Computed values

| formula | symmetry | method | DOS at the Fermi level [per eV per atom] |
|---|---|---|---|
| Ag6 Au8 Pt1 | R-3 | r2SCAN | 0.27 |
| Lu2Fe3Si5 | P4/mnc | r2SCAN | 0.32 |
| Nb2 Ta4 W3 | P-3m1 | r2SCAN | 0.93 |
| Al8 Mg3 Sr3 | Immm | r2SCAN | 0.28 |
| Al1 Mg3 Pd3 | R-3m | r2SCAN | 0.43 |
| Au1 Ge1 Te4 | C2/m | r2SCAN+rVV10 | 0.48 |
| Co6 Ti5 Zr1 | Cmmm | r2SCAN | 0.57 |
| CaCu6Sn2 | P4/mmm | r2SCAN | 0.33 |
| Co12 Nd2 P7 | P-6 | r2SCAN | 0.38 |
| Mn1 Pt3 | I4/mmm | r2SCAN | 0.63 |
| Al2 Ca1 Ir1 | Cmcm | r2SCAN | 0.43 |
| Np1 Pt5 Si1 | P4/mmm | r2SCAN | 0.41 |